Relaxed structures from a DFT study of these cases:
- an O vacancy with 2 N in place of 2 O beside it near the interface of amorphous SiO2 on amorphous InGaZnO4
- an O vacancy near the interface of amorphous SiO2 on amorphous InGaZnO4

They can include metastable forms and reference structures, such as a clean host or a free molecule. Learned potentials proposed many of the starting structures, and made any amorphous part.

A periodic cell (Ga20In20N2O147Si35Zn20, charge +1, net moment 1 μB), relaxed in r2SCAN:
244
Lattice="11 0 0 0 11 0 0 0 26.3236" pbc="T T T"
Si 9.343 10.079 0.106
O 4.776 10.271 0.094
O 7.65 9.964 0.203
O 9.794 0.549 0.441
O 6.738 1.877 0.413
O 1.602 7.458 0.534
Zn 8.849 2.132 0.629
O 4.665 3.741 0.591
Zn 0.49 5.782 0.596
Ga 6.3 0.144 0.758
O 2.195 2.487 0.764
O 2.115 10.403 0.84
In 5.452 5.787 0.949
O 9.588 6.013 1.026
O 6.702 7.451 1.164
O 10.052 9.036 1.158
In 8.689 7.582 1.917
Ga 0.969 8.745 1.895
Zn 3.031 3.883 1.998
In 1.908 1.001 2.229
O 9.072 3.224 2.198
O 1.097 4.729 2.204
O 6.071 10.8 2.528
O 4.333 5.417 2.69
Zn 4.637 9.401 2.737
Ga 10.718 3.616 2.867
O 2.749 8.475 2.853
O 10.995 7.501 3.087
O 6.032 2.852 3.195
O 0.761 10.267 3.164
O 0.483 2.034 3.38
O 3.521 10.958 3.364
Zn 7.887 2.489 3.493
O 3.17 2.571 3.493
O 8.201 8.582 3.676
Ga 5.582 4.525 3.799
Zn 3.708 7.006 3.758
O 7.041 5.649 3.902
Zn 0.832 5.924 3.89
Zn 7.423 10.309 3.898
In 5.045 1.232 4.046
Ga 2.265 9.849 4.178
O 8.583 0.843 4.271
O 5.171 8.242 4.292
O 10.39 4.541 4.496
In 10.664 0.629 4.708
In 9.988 8.19 4.797
O 2.442 6.152 4.933
Zn 6.867 7.437 4.872
Ga 2.574 2.247 5.211
O 6.185 10.924 5.323
In 8.43 4.969 5.353
O 1.766 0.607 5.471
O 4.799 4.613 5.461
O 7.313 3.182 5.618
O 2.721 9.042 5.726
O 10.668 9.834 5.769
O 8.6 6.986 5.851
O 4.273 1.924 5.969
Zn 5.041 9.335 6.018
O 0.212 6.991 6.098
Zn 10.87 3.671 6.309
Ga 3.2 5.04 6.299
In 7.908 1.25 6.384
O 10.104 1.878 6.373
O 1.88 3.595 6.352
Ga 1.909 7.562 6.494
Ga 5.665 3.55 6.757
O 6.254 8.004 6.992
O 9.467 4.778 7.252
In 2.047 10.518 7.305
O 3.084 6.473 7.429
Ga 10.044 6.615 7.525
O 8.279 10.523 7.457
Zn 10.136 9.791 7.63
O 4.266 10.207 7.623
Ga 4.545 1.023 7.702
O 6.171 1.892 7.674
O 6.594 4.945 7.709
O 4.018 3.968 7.896
Ga 7.577 8.882 7.91
O 1.525 8.648 8.122
O 2.768 1.334 8.302
O 9.262 8.125 8.298
Zn 10.352 1.686 8.375
Ga 2.364 3.14 8.397
Zn 5.683 6.671 8.38
O 0.328 0.019 8.54
O 8.485 2.256 8.595
Ga 7.991 4.079 8.595
O 0.442 6.149 8.769
O 0.538 3.263 8.854
In 2.317 7.071 9.372
Ga 6.847 1.545 9.528
O 4.384 7.712 9.498
O 6.941 9.237 9.624
O 5.08 0.782 9.733
Ga 10.795 4.739 9.721
Zn 4.782 4.227 9.821
O 8.965 5.093 9.791
In 4.84 9.677 9.823
O 6.564 3.379 10.023
Zn 0.898 9.793 10.058
O 3.076 3.19 10.222
O 6.304 6.213 10.454
O 3.429 5.651 10.58
O 2.816 10.211 10.649
In 3.026 1.229 10.708
In 8.49 9.64 10.941
O 7.624 0.785 11.09
Ga 8.014 6.067 11.102
O 1.427 8.151 11.056
O 10.368 10.606 11.087
Ga 4.76 6.809 11.336
O 9.632 2.708 11.475
Zn 2.248 4.372 11.548
O 0.394 5.124 11.457
O 9.069 7.542 11.505
Ga 10.641 1.258 11.82
In 7.553 2.957 11.903
O 1.296 2.012 12.041
O 4.821 8.665 11.971
In 0.212 7.156 12.364
O 8.131 4.863 12.482
Zn 10.064 4.251 12.602
O 3.517 0.926 12.726
O 5.661 2.564 12.701
In 2.772 9.11 12.709
O 7.639 9.503 12.88
O 4.514 6.147 13.069
Zn 7.61 0.412 13.159
Si 4.91 1.314 13.412
O 10.365 8.937 13.435
O 2.526 4.36 13.478
O 2.103 7.069 13.474
Zn 8.69 7.912 13.548
Ga 5.859 9.022 13.53
O 5.779 10.981 13.57
O 10.27 0.817 13.797
O 1.481 10.38 13.783
In 2.276 2.244 13.942
Si 3.16 5.86 13.895
O 10.053 6.27 13.852
N 7.929 2.08 14.178
Si 10.95 10.219 14.199
O 6.941 7.529 14.345
N 10.03 3.649 14.507
O 4.175 9.079 14.521
O 4.462 1.998 14.827
Si 9.507 2.039 14.783
In 6.233 3.129 15.001
Si 9.86 5.3 15.124
O 6.065 5.081 15.185
O 3.362 5.806 15.524
Si 6.956 6.353 15.508
O 10.391 10.103 15.729
O 1.735 1.925 15.84
O 8.47 5.767 15.79
O 0.08 5.414 16.147
Si 4.081 9.642 16.054
O 9.724 1.541 16.302
O 5.423 10.521 16.275
O 2.769 10.521 16.374
O 7.905 10.761 16.64
Si 9.504 10.981 16.762
O 4.463 3.786 16.921
O 6.51 7.121 16.863
Si 2.345 0.975 16.986
Si 3.573 5.16 16.986
O 4.189 8.447 17.12
O 6.208 1.843 17.191
Si 6.476 0.193 17.259
O 2.128 4.803 17.643
Si 0.596 5.331 17.663
O 3.65 1.491 17.831
Si 5.251 7.448 17.816
Si 4.848 2.541 17.875
O 4.394 6.093 18.03
O 1.226 0.847 18.138
O 0.534 6.837 18.266
O 9.942 10.651 18.265
O 10.625 4.364 18.52
O 6.31 10.732 18.795
Si 10.966 0.606 19.093
O 5.872 8.127 19.164
O 10.092 1.936 19.381
O 5.266 3.024 19.35
O 2.556 7.955 19.583
Si 1.093 7.268 19.712
Si 10.378 3.451 19.833
Si 5.824 9.607 19.866
O 4.27 9.829 20.267
O 3.147 4.042 20.473
O 0.126 8.328 20.458
O 0.441 10.94 20.466
O 1.235 5.931 20.6
O 0.71 3.39 20.735
Si 4.718 3.784 20.669
O 9.151 4.028 20.736
Si 3.314 8.663 20.834
O 5.39 5.245 20.863
Si 1.768 4.516 21.144
O 6.659 9.746 21.231
Si 0.635 9.604 21.339
O 4.105 7.513 21.659
O 2.184 9.361 21.749
O 4.986 2.896 21.985
Si 5.079 6.294 22.062
Si 8.844 3.9 22.323
O 6.514 6.894 22.442
O 7.551 2.973 22.561
O 1.921 4.673 22.733
O 10.835 9.757 22.706
Si 6.747 10.305 22.772
O 6.075 0.77 22.918
O 8.927 7.979 22.855
Si 6.115 2.369 23.015
O 10.183 3.359 23.044
O 8.338 10.544 23.031
O 8.566 5.349 23.05
O 4.404 5.462 23.305
Si 7.885 6.824 23.25
Si 9.438 9.43 23.401
O 6.118 9.292 23.838
Si 2.953 5.011 23.916
O 5.764 2.857 24.524
Si 10.598 3.402 24.616
O 2.426 6.317 24.731
O 2.997 3.656 24.815
O 0.763 2.313 24.867
O 7.615 6.887 24.857
O 9.688 9.425 24.986
O 2.868 9.059 25.098
O 3.017 0.891 25.164
O 10.939 4.899 25.196
O 9.159 3.147 25.362
Si 2.273 2.335 25.468
In 8.739 5.239 25.677
Si 2.801 7.545 25.724
In 6.228 8.431 25.663
Si 3.177 10.442 25.929
Si 5.957 3.192 26.098
O 4.356 7.258 26.2
O 6.896 4.526 26.312

A periodic cell (Ga20In20N2O147Si35Zn20, charge +1, net moment 1 μB), relaxed in r2SCAN:
244
Lattice="11 0 0 0 11 0 0 0 26.3236" pbc="T T T"
Si 9.321 10.081 0.123
O 4.743 10.269 0.1
O 7.628 9.964 0.195
O 6.728 1.884 0.377
O 9.769 0.549 0.471
O 1.568 7.457 0.506
Zn 8.838 2.147 0.609
O 4.659 3.74 0.57
Zn 0.468 5.775 0.587
Ga 6.281 0.156 0.727
O 2.174 2.493 0.742
O 2.078 10.403 0.81
In 5.422 5.783 0.918
O 9.561 6.006 1.002
O 6.663 7.452 1.153
O 10.015 9.032 1.179
In 8.651 7.561 1.9
Ga 0.937 8.729 1.874
Zn 3.012 3.877 1.978
In 1.886 0.998 2.195
O 9.054 3.229 2.189
O 1.079 4.731 2.201
O 6.057 10.808 2.495
O 4.314 5.409 2.671
Zn 4.62 9.395 2.666
O 2.721 8.462 2.816
Ga 10.697 3.619 2.861
O 10.981 7.479 3.071
O 0.736 10.25 3.146
O 6.015 2.853 3.163
O 3.505 10.946 3.314
O 0.473 2.033 3.351
Zn 7.869 2.487 3.481
O 3.155 2.555 3.461
Zn 3.684 7.002 3.726
O 8.177 8.555 3.67
Ga 5.566 4.52 3.776
Zn 7.408 10.295 3.846
O 7.021 5.647 3.914
Zn 0.818 5.916 3.896
In 5.025 1.227 4.002
Ga 2.258 9.838 4.136
O 8.568 0.825 4.232
O 5.147 8.243 4.227
O 10.368 4.539 4.497
In 10.651 0.609 4.653
Zn 6.847 7.433 4.849
In 9.987 8.188 4.769
O 2.44 6.143 4.935
Ga 2.543 2.221 5.174
O 6.172 10.916 5.268
O 1.751 0.57 5.42
O 4.776 4.576 5.44
In 8.403 4.952 5.367
O 7.308 3.154 5.576
O 2.685 9.025 5.689
O 10.562 9.848 5.769
O 4.239 1.896 5.935
O 8.626 6.969 5.853
Zn 5.033 9.354 5.933
O 0.237 7.007 6.075
In 7.924 1.216 6.339
O 10.12 1.856 6.313
O 1.863 3.572 6.306
Zn 10.857 3.658 6.299
Ga 3.171 4.978 6.271
Ga 1.949 7.53 6.486
Ga 5.645 3.501 6.721
O 6.209 7.967 6.89
O 9.454 4.777 7.279
In 2.002 10.488 7.259
O 3.195 6.444 7.404
Ga 10.02 6.634 7.456
O 8.13 10.497 7.516
O 6.141 1.827 7.583
O 6.555 4.925 7.647
Zn 10.008 9.829 7.623
O 4.241 10.151 7.563
Ga 4.503 0.971 7.662
O 4.006 3.933 7.912
Ga 7.509 8.784 7.91
Zn 5.347 6.595 8.061
O 1.589 8.599 8.126
O 2.743 1.28 8.276
Zn 10.378 1.664 8.323
O 9.23 8.11 8.287
O 8.506 2.232 8.447
Ga 2.396 3.079 8.451
O 0.302 10.97 8.477
Ga 7.945 4.041 8.572
O 0.419 6.138 8.704
O 0.558 3.236 8.818
Ga 6.851 1.447 9.343
In 2.28 7.011 9.393
O 4.378 7.612 9.484
Ga 10.766 4.719 9.63
O 6.875 9.045 9.637
O 5.061 0.698 9.658
In 4.792 9.596 9.729
O 6.638 3.261 9.914
Zn 4.873 4.179 9.875
O 8.926 4.91 9.897
Zn 0.89 9.696 9.983
O 3.128 3.107 10.268
O 6.17 5.908 10.545
O 3.339 5.627 10.64
O 2.812 10.129 10.642
O 7.676 0.681 10.809
In 3.106 1.141 10.806
In 8.41 9.652 10.899
O 10.361 10.421 10.991
O 1.351 8.065 11.06
Ga 7.885 5.847 11.177
Ga 4.724 6.721 11.33
O 0.377 5.012 11.355
Zn 2.192 4.277 11.525
O 8.937 7.294 11.646
O 9.759 2.502 11.735
In 7.685 2.587 11.772
Ga 10.699 0.94 12.01
O 4.758 8.521 12.005
O 1.35 1.754 12.137
O 5.655 2.499 12.327
In 0.17 6.976 12.349
Zn 10.045 4.115 12.614
O 7.8 4.59 12.56
In 2.712 9.031 12.679
O 3.671 0.781 12.819
O 7.607 9.521 12.834
O 4.593 5.672 13.09
O 2.233 6.931 13.349
Si 5.059 1.405 13.401
O 2.389 4.252 13.474
Zn 8.497 7.901 13.515
Ga 5.763 9.171 13.499
O 9.955 0.182 13.584
O 5.948 0.097 13.713
Zn 7.922 0.259 13.692
O 10.321 5.601 13.734
O 10.363 8.449 13.684
O 1.35 10.154 13.757
In 5.979 4.085 13.855
Si 3.131 5.679 13.883
In 2.39 2.151 13.984
N 7.771 2.178 14.149
Si 10.833 9.911 14.207
O 6.62 7.671 14.287
O 4.091 9.191 14.492
O 4.58 2.442 14.56
Si 9.797 5.569 15.262
Si 8.814 2.485 15.368
O 8.633 6.709 15.425
O 6.425 5.207 15.451
O 3.407 5.718 15.483
Si 6.965 6.691 15.55
N 9.223 4.03 15.597
O 10.372 9.984 15.784
O 1.82 1.984 15.886
Si 4.013 9.674 16.053
O 0.051 5.812 16.214
O 9.605 1.475 16.305
O 5.354 10.537 16.306
O 2.711 10.556 16.393
O 7.861 10.662 16.579
Si 9.463 10.895 16.749
O 4.413 3.773 16.944
O 6.535 7.39 16.934
Si 2.367 1.015 17.045
Si 3.579 5.143 16.992
O 4.104 8.453 17.099
Si 6.459 0.16 17.272
O 6.267 1.782 17.288
O 2.095 4.926 17.625
Si 0.593 5.52 17.697
Si 5.196 7.518 17.843
O 3.706 1.482 17.856
Si 4.918 2.548 17.85
O 4.43 6.108 17.98
O 1.225 0.897 18.176
O 9.91 10.696 18.273
O 0.574 6.986 18.375
O 10.602 4.514 18.497
O 6.377 10.635 18.794
Si 10.926 0.679 19.084
O 10.074 2.04 19.302
O 5.305 3.095 19.329
O 5.733 8.12 19.256
O 2.601 8.069 19.686
Si 10.357 3.55 19.779
Si 1.146 7.369 19.819
Si 5.837 9.613 19.921
O 3.13 4.04 20.417
O 4.318 9.944 20.385
O 0.358 0.037 20.488
Si 4.712 3.845 20.624
O 0.163 8.406 20.57
O 0.682 3.473 20.686
O 9.134 4.101 20.71
O 1.301 6.008 20.663
O 5.302 5.343 20.849
Si 3.335 8.795 20.942
Si 1.782 4.545 21.122
O 6.72 9.732 21.26
Si 0.631 9.732 21.391
O 4.087 7.626 21.788
O 2.19 9.543 21.801
O 4.988 2.974 21.956
Si 5.052 6.362 22.083
Si 8.841 3.946 22.297
O 6.514 6.924 22.434
O 7.549 3.02 22.54
O 1.951 4.633 22.716
O 10.822 9.867 22.756
Si 6.74 10.341 22.784
O 6.065 0.811 22.85
O 8.925 8.033 22.856
Si 6.108 2.41 22.972
O 10.177 3.392 23.015
O 8.575 5.392 23.046
O 8.316 10.591 23.108
Si 7.887 6.868 23.239
O 4.409 5.499 23.326
Si 9.431 9.478 23.431
Si 2.956 5.015 23.906
O 6.071 9.352 23.851
O 5.754 2.868 24.491
Si 10.59 3.411 24.588
O 2.396 6.318 24.707
O 0.757 2.323 24.833
O 2.997 3.666 24.815
O 7.609 6.921 24.845
O 9.691 9.424 25.014
O 3.005 0.895 25.148
O 2.845 9.06 25.076
O 10.927 4.904 25.18
O 9.152 3.147 25.334
Si 2.263 2.343 25.446
In 8.726 5.246 25.636
In 6.203 8.437 25.648
Si 2.771 7.545 25.7
Si 3.15 10.443 25.909
Si 5.947 3.2 26.064
O 4.325 7.259 26.182
O 6.882 4.537 26.276

A periodic cell (Ga20In20N2O147Si35Zn20, charge +2), relaxed in r2SCAN:
244
Lattice="11 0 0 0 11 0 0 0 26.3236" pbc="T T T"
O 6.868 4.531 -0.001
Si 9.304 10.085 0.107
O 7.611 9.963 0.198
O 4.693 10.27 0.171
O 6.702 1.886 0.4
O 9.749 0.554 0.463
Zn 0.465 5.788 0.54
O 1.558 7.466 0.521
Zn 8.818 2.148 0.591
O 4.629 3.751 0.577
Ga 6.26 0.153 0.73
O 2.147 2.501 0.743
O 2.025 10.398 0.835
In 5.404 5.789 0.926
O 9.566 6.02 1.008
O 6.653 7.454 1.162
O 10.008 9.049 1.173
In 8.646 7.573 1.898
Ga 0.919 8.769 1.856
Zn 3.01 3.882 1.968
O 9.054 3.267 2.15
In 1.88 1.021 2.205
O 1.085 4.759 2.174
O 6.054 10.831 2.51
Zn 4.61 9.421 2.638
O 4.298 5.434 2.687
Ga 10.695 3.657 2.826
O 2.717 8.483 2.814
O 10.973 7.536 3.096
O 5.993 2.886 3.18
O 0.717 10.27 3.189
O 0.459 2.07 3.333
O 3.499 10.968 3.335
Zn 7.854 2.554 3.436
O 3.141 2.575 3.478
Zn 3.675 7.027 3.729
O 8.158 8.572 3.66
Ga 5.554 4.556 3.789
Zn 0.838 5.959 3.823
Zn 7.443 10.335 3.819
O 7.007 5.687 3.914
In 5.03 1.243 4.016
Ga 2.262 9.838 4.126
O 8.556 0.903 4.198
O 5.123 8.283 4.245
O 10.374 4.603 4.458
In 10.643 0.651 4.632
Zn 6.835 7.473 4.839
In 9.963 8.228 4.789
O 2.407 6.19 4.948
Ga 2.538 2.239 5.194
In 8.416 5.005 5.349
O 6.226 10.941 5.282
O 1.709 0.605 5.459
O 4.77 4.613 5.461
O 7.326 3.216 5.568
O 2.614 9.068 5.713
O 10.189 9.977 5.785
O 4.228 1.896 5.948
O 8.595 7.01 5.878
Zn 5.054 9.396 5.926
Zn 10.873 3.743 6.233
O 0.193 7.109 6.15
In 7.945 1.252 6.29
O 10.144 1.935 6.278
O 1.87 3.601 6.334
Ga 3.155 5.015 6.267
Ga 1.923 7.561 6.501
Ga 5.676 3.544 6.721
O 6.194 8.015 6.922
O 9.473 4.818 7.268
In 2.05 10.549 7.288
O 3.123 6.456 7.43
O 6.19 1.878 7.543
Ga 9.972 6.697 7.51
O 4.242 10.189 7.543
Ga 4.564 1.008 7.681
O 6.575 4.945 7.683
Zn 9.94 9.969 7.688
O 7.952 10.7 7.809
O 4.048 3.979 7.94
Ga 7.456 8.861 7.96
Zn 5.355 6.588 8.079
O 1.585 8.675 8.179
Zn 10.496 1.787 8.268
O 9.194 8.235 8.286
O 2.807 1.341 8.361
O 8.617 2.24 8.414
O 0.325 0.05 8.461
Ga 2.454 3.155 8.513
Ga 7.993 4.016 8.531
O 0.31 6.231 8.832
O 0.633 3.323 8.937
Ga 7.067 1.232 9.211
In 2.221 7.065 9.407
O 4.362 7.573 9.498
O 5.179 0.661 9.611
Ga 10.739 4.766 9.749
O 6.835 8.968 9.696
In 4.797 9.571 9.708
O 6.747 3.121 9.841
Zn 5.033 4.05 9.843
O 8.885 4.936 9.884
Zn 0.923 9.755 9.986
O 3.259 3.187 10.332
O 6.009 5.729 10.575
O 2.879 10.17 10.624
O 7.755 0.581 10.842
In 3.234 1.18 10.763
O 3.054 5.778 10.807
In 8.455 9.512 10.912
O 10.388 10.457 10.974
Ga 7.779 5.836 11.119
O 1.396 8.181 11.13
Ga 4.603 6.68 11.323
O 0.282 5.019 11.521
O 8.736 7.361 11.496
Zn 2.132 4.23 11.573
In 7.712 2.563 11.655
O 9.786 2.593 11.655
Ga 10.714 1.032 11.904
O 1.41 1.801 12.08
O 4.795 8.454 12.055
O 5.691 2.463 12.295
In 0.362 7.003 12.438
O 7.754 4.57 12.517
In 2.792 9.155 12.692
O 3.725 0.703 12.804
Zn 9.921 4.185 12.773
O 7.637 9.449 12.91
O 4.541 5.678 13.119
Si 5.088 1.388 13.384
O 2.337 4.269 13.533
O 2.238 6.987 13.491
Zn 8.606 7.739 13.459
O 10.364 8.609 13.492
Zn 7.914 0.202 13.567
O 9.957 0.318 13.555
Ga 5.854 8.985 13.559
O 6.013 0.095 13.729
In 5.907 4.119 13.749
O 9.976 6.06 13.705
O 1.374 10.268 13.749
In 2.39 2.13 13.974
Si 3.102 5.679 13.956
N 7.83 2.082 14.068
Si 10.842 10.004 14.141
O 6.851 7.507 14.359
O 4.568 2.443 14.503
O 4.197 9.15 14.515
N 9.758 3.795 14.797
Si 9.072 2.357 15.123
Si 9.843 5.461 15.215
O 6.409 5.042 15.44
O 3.416 5.689 15.544
Si 7.02 6.489 15.661
O 10.352 10.001 15.706
O 1.833 1.935 15.871
O 8.636 6.282 15.886
O 0.162 5.593 16.104
Si 4.062 9.64 16.086
O 9.645 1.474 16.296
O 5.392 10.508 16.332
O 2.744 10.518 16.36
O 7.88 10.671 16.585
Si 9.477 10.88 16.736
Si 2.386 0.969 17.033
O 4.427 3.73 16.972
Si 3.573 5.083 17.044
O 6.474 7.26 16.954
O 4.11 8.416 17.121
Si 6.485 0.144 17.307
O 6.276 1.757 17.328
O 2.094 4.818 17.665
Si 0.596 5.417 17.658
O 3.717 1.431 17.851
Si 4.922 2.506 17.884
Si 5.168 7.456 17.886
O 4.377 6.065 18.051
O 1.24 0.85 18.155
O 9.945 10.649 18.241
O 0.551 6.911 18.277
O 10.56 4.449 18.444
O 6.399 10.591 18.817
Si 10.943 0.642 19.069
O 10.076 1.993 19.275
O 5.736 8.08 19.273
O 5.276 3.042 19.37
O 2.557 8.031 19.614
Si 1.098 7.333 19.732
Si 10.336 3.507 19.756
Si 5.812 9.579 19.933
O 4.274 9.898 20.337
O 3.116 4.056 20.442
O 0.36 0.007 20.475
O 0.114 8.382 20.469
O 1.24 5.986 20.603
O 0.666 3.456 20.658
Si 4.691 3.816 20.654
O 9.108 4.048 20.681
O 5.328 5.296 20.867
Si 3.292 8.739 20.882
Si 1.745 4.546 21.11
Si 0.593 9.673 21.346
O 6.657 9.713 21.291
O 4.046 7.571 21.723
O 2.145 9.457 21.762
O 4.939 2.948 21.992
Si 5.026 6.335 22.074
Si 8.807 3.921 22.271
O 7.516 2.996 22.525
O 6.463 6.933 22.461
O 1.889 4.666 22.707
O 10.783 9.807 22.71
Si 6.702 10.331 22.809
O 6.033 0.8 22.89
O 8.885 8.01 22.857
Si 6.081 2.4 22.991
O 10.146 3.378 22.997
O 8.534 5.372 23
O 8.284 10.57 23.111
Si 7.854 6.839 23.231
O 4.363 5.489 23.316
Si 9.4 9.454 23.417
Si 2.911 5.012 23.897
O 6.028 9.356 23.887
O 5.746 2.88 24.51
Si 10.555 3.405 24.569
O 2.369 6.308 24.73
O 0.719 2.317 24.837
O 2.958 3.655 24.798
O 7.592 6.885 24.845
O 9.676 9.422 25.002
O 2.822 9.062 25.096
O 2.968 0.885 25.172
O 10.89 4.899 25.165
O 9.115 3.147 25.317
Si 2.227 2.34 25.444
In 8.706 5.238 25.658
Si 2.757 7.543 25.707
In 6.202 8.413 25.65
Si 3.113 10.439 25.936
Si 5.926 3.203 26.083
O 4.313 7.259 26.187

A periodic cell (Ga20In20N2O147Si35Zn20, charge +2), relaxed in r2SCAN:
244
Lattice="11 0 0 0 11 0 0 0 26.3236" pbc="T T T"
O 6.873 4.547 0.039
Si 9.313 10.106 0.073
O 7.617 9.992 0.166
O 4.69 10.288 0.21
O 9.76 0.575 0.419
O 6.703 1.907 0.42
O 1.576 7.486 0.528
Zn 8.817 2.153 0.631
O 4.625 3.782 0.605
Zn 0.485 5.812 0.555
Ga 6.273 0.171 0.737
O 2.148 2.519 0.756
O 2.008 10.417 0.822
In 5.44 5.82 0.97
O 9.594 6.03 1.048
O 10.022 9.071 1.134
O 6.729 7.459 1.174
Ga 0.931 8.817 1.852
Zn 3.019 3.923 1.978
In 8.713 7.605 1.952
In 1.856 1.049 2.207
O 9.069 3.269 2.179
O 1.099 4.791 2.189
O 6.071 10.876 2.515
Zn 4.58 9.485 2.605
O 4.326 5.474 2.705
Ga 10.704 3.697 2.847
O 2.67 8.535 2.825
O 10.934 7.575 3.081
O 6.036 2.942 3.198
O 0.713 10.341 3.163
O 3.483 0.018 3.301
O 0.489 2.13 3.389
O 3.181 2.63 3.474
Zn 7.881 2.553 3.475
Zn 3.672 7.083 3.708
O 8.181 8.622 3.711
Ga 5.578 4.603 3.817
Zn 0.831 6.013 3.836
O 7.038 5.744 3.935
Zn 7.39 10.361 3.887
In 5.019 1.298 3.982
Ga 2.241 9.908 4.145
O 5.122 8.342 4.165
O 8.57 0.898 4.253
O 10.362 4.65 4.467
In 10.66 0.693 4.673
Zn 6.797 7.518 4.831
In 9.985 8.28 4.813
O 2.422 6.232 4.912
Ga 2.568 2.313 5.182
O 6.135 -0.001 5.284
O 1.779 0.667 5.443
In 8.426 5.083 5.372
O 4.79 4.702 5.475
O 7.315 3.279 5.621
O 2.715 9.111 5.7
O 10.7 9.915 5.782
O 4.279 2.007 5.941
Zn 4.971 9.405 5.902
O 8.624 7.107 5.976
O 0.22 7.094 6.111
Zn 10.888 3.756 6.23
In 7.915 1.333 6.333
O 10.134 1.961 6.318
O 1.883 3.653 6.324
Ga 3.163 5.094 6.266
Ga 1.923 7.633 6.482
Ga 5.645 3.6 6.738
O 6.179 7.996 6.81
O 9.498 4.859 7.244
O 8.218 10.526 7.308
In 2.016 10.588 7.274
O 3.053 6.505 7.418
Ga 10.039 6.736 7.517
Ga 4.548 1.045 7.625
O 6.16 1.93 7.644
Zn 10.083 9.945 7.608
O 4.266 10.236 7.568
O 6.591 4.985 7.715
Ga 7.54 8.862 7.699
O 4.026 4.015 7.92
O 1.565 8.725 8.149
O 2.804 1.355 8.294
Zn 10.402 1.788 8.308
Zn 5.65 6.719 8.307
O 9.258 8.262 8.374
O 0.315 0.098 8.537
O 8.515 2.321 8.45
Ga 2.426 3.152 8.452
Ga 8.044 4.123 8.494
O 0.396 6.261 8.787
O 0.603 3.32 8.869
Ga 6.898 1.569 9.406
In 2.307 7.095 9.365
O 6.872 9.009 9.422
O 4.371 7.689 9.467
O 5.138 0.741 9.733
Ga 10.82 4.797 9.68
In 4.84 9.652 9.687
Zn 4.859 4.271 9.797
O 8.975 5.018 9.806
O 6.622 3.344 10.039
Zn 0.965 9.801 10.017
O 3.179 3.15 10.285
O 6.248 6.129 10.436
O 7.903 0.511 10.542
In 8.63 9.369 10.538
O 3.397 5.657 10.557
O 2.851 10.206 10.647
In 3.182 1.191 10.774
Ga 7.984 6.054 11.018
O 1.437 8.137 11.083
O 10.424 10.448 11.113
Ga 4.728 6.792 11.325
O 0.418 5.06 11.426
O 9.171 7.428 11.412
Zn 2.267 4.365 11.511
O 9.57 2.592 11.649
Ga 10.617 1.126 11.795
O 1.306 1.835 12.042
In 7.552 3.107 11.954
O 4.715 8.608 11.991
Zn 7.077 0.121 12.161
O 5.962 1.903 12.36
In 0.237 7.082 12.368
O 7.397 9.241 12.373
O 8.104 4.98 12.486
Zn 10.042 4.263 12.6
In 2.723 9.075 12.705
O 3.644 0.814 12.883
O 4.544 6.049 13.054
Zn 8.558 7.968 13.323
O 2.55 4.28 13.444
Si 5.1 1.161 13.515
O 2.126 6.989 13.468
O 10.274 8.784 13.486
Ga 5.798 8.927 13.52
O 10.129 0.68 13.838
O 10.217 5.989 13.808
O 1.372 10.27 13.805
O 6.001 10.841 13.8
In 2.326 2.185 13.871
Si 3.18 5.784 13.876
Si 10.852 10.078 14.233
N 8.116 2.73 14.328
O 6.962 7.632 14.385
O 4.123 9.056 14.543
N 9.551 3.539 14.563
O 4.767 2.164 14.723
Si 9.506 1.86 14.85
Si 9.804 5.226 15.149
O 6.098 5.225 15.32
In 6.334 3.269 15.447
O 3.37 5.708 15.505
Si 7 6.501 15.588
O 1.802 1.918 15.773
O 8.531 5.95 15.809
O 10.295 9.955 15.765
O 0.045 5.125 16.146
Si 4.01 9.601 16.076
O 5.3 10.545 16.345
O 9.643 1.377 16.36
O 2.685 10.475 16.374
O 7.819 10.651 16.733
Si 9.426 10.81 16.829
O 6.544 7.283 16.926
Si 2.289 0.943 16.958
O 4.51 3.73 16.954
Si 3.592 5.118 16.982
O 4.128 8.412 17.146
Si 6.398 0.125 17.331
O 6.18 1.802 17.282
O 2.157 4.741 17.642
Si 0.59 5.182 17.659
O 3.579 1.452 17.836
Si 5.229 7.459 17.851
O 1.105 0.871 18.035
Si 4.785 2.476 17.956
O 4.446 6.049 17.995
O 0.47 6.705 18.219
O 9.912 10.528 18.32
O 10.665 4.2 18.542
O 6.188 10.705 18.865
Si 10.948 0.528 19.088
O 5.783 8.104 19.236
O 5.18 2.956 19.423
O 10.058 1.82 19.462
O 2.464 7.847 19.568
Si 0.987 7.179 19.676
Si 10.372 3.342 19.883
Si 5.694 9.582 19.939
O 4.125 9.766 20.291
O 0.021 8.265 20.391
O 0.571 10.841 20.383
O 3.104 4.091 20.501
O 1.088 5.858 20.593
Si 4.657 3.763 20.728
O 9.124 3.956 20.725
O 0.699 3.3 20.798
Si 3.21 8.55 20.834
O 5.405 5.187 20.899
Si 1.702 4.492 21.177
Si 0.567 9.515 21.296
O 6.516 9.754 21.3
O 4.046 7.422 21.628
O 2.07 9.167 21.789
O 4.889 2.871 22.042
Si 5.057 6.255 22.074
Si 8.784 3.875 22.312
O 7.479 2.959 22.548
O 6.461 6.917 22.457
O 10.709 9.796 22.602
O 1.873 4.702 22.756
O 8.875 7.978 22.849
Si 6.638 10.308 22.837
O 5.989 0.777 23.007
O 10.121 3.347 23.046
O 8.512 5.341 22.989
Si 6.052 2.376 23.056
O 8.23 10.532 23.071
Si 7.85 6.807 23.236
O 4.384 5.436 23.321
Si 9.366 9.438 23.38
Si 2.926 5.011 23.93
O 5.996 9.299 23.898
O 5.733 2.913 24.55
Si 10.551 3.414 24.612
O 2.966 3.65 24.813
O 2.425 6.317 24.758
O 7.597 6.864 24.847
O 0.718 2.325 24.862
O 9.678 9.45 24.957
O 2.851 9.072 25.105
O 2.978 0.897 25.179
O 10.9 4.914 25.18
O 9.114 3.173 25.367
Si 2.227 2.343 25.463
In 8.715 5.254 25.718
Si 2.789 7.561 25.735
In 6.237 8.41 25.681
Si 3.118 10.451 25.948
Si 5.922 3.228 26.125
O 4.342 7.288 26.233
